Crystal; Symmetry; Theory; Result
Ag₅AuTe₆; P1̄; r2SCAN+rVV10; "EFG tensor eigenvalue V_zz for Au 23.7 ×10²¹ V/m²; Au-site field-gradient asymmetry parameter 0.47; abs(C_Q) for Au 313 MHz; max. NQR freq. (Au) 162 MHz"
Pd₁₂PtAg₃; P4/mmm; r2SCAN; "EFG tensor eigenvalue V_zz for Pt 1.57 ×10²¹ V/m²; Pt-site field-gradient asymmetry parameter 0.00"
Pd₃AgAu; C2/m; r2SCAN; "EFG tensor eigenvalue V_zz for Au -2.76 ×10²¹ V/m²; Au-site field-gradient asymmetry parameter 0.50; abs(C_Q) for Au 36.4 MHz; max. NQR freq. (Au) 19.0 MHz"
Mn₃IrSi; P2₁3; r2SCAN; "EFG tensor eigenvalue V_zz for Ir 7.51 ×10²¹ V/m²; Ir-site field-gradient asymmetry parameter 0.50"
Y₃Ir₂Ga₂; Pbcm; r2SCAN; "EFG tensor eigenvalue V_zz for Ir 35.1 ×10²¹ V/m²; Ir-site field-gradient asymmetry parameter 0.34; abs(C_Q) for Ir 692 MHz; max. NQR freq. (Ir) 353 MHz"
SrIrPdGaSn; P4/nmm; r2SCAN; "EFG tensor eigenvalue V_zz for Ir -8.18 ×10²¹ V/m²; Ir-site field-gradient asymmetry parameter 0.00"
Ni₂CuAuN; P4/mmm; r2SCAN; "EFG tensor eigenvalue V_zz for Au -8.06 ×10²¹ V/m²; Au-site field-gradient asymmetry parameter 0.00; abs(C_Q) for Au 107 MHz; max. NQR freq. (Au) 53.3 MHz"
SrAu(SeO₃)₂; C2/c; r2SCAN; "EFG tensor eigenvalue V_zz for Au 21.9 ×10²¹ V/m²; Au-site field-gradient asymmetry parameter 0.39"
La₃Pt₂Zn₂Si₄; Immm; r2SCAN; "EFG tensor eigenvalue V_zz for Pt 41.2 ×10²¹ V/m²; Pt-site field-gradient asymmetry parameter 0.12"
Fr₂Au₂S₃; C2/c; r2SCAN+rVV10; "EFG tensor eigenvalue V_zz for Au -57.7 ×10²¹ V/m²; Au-site field-gradient asymmetry parameter 0.10; abs(C_Q) for Au 764 MHz; max. NQR freq. (Au) 382 MHz"
YIrAs; P6̄2m; r2SCAN; "EFG tensor eigenvalue V_zz for Ir -6.59 ×10²¹ V/m²; Ir-site field-gradient asymmetry parameter 0.12; abs(C_Q) for Ir 130 MHz; max. NQR freq. (Ir) 65.2 MHz"
Ni3PtSi2; P4mm; r2SCAN; "EFG tensor eigenvalue V_zz for Pt -12.9 ×10²¹ V/m²; Pt-site field-gradient asymmetry parameter 0.00"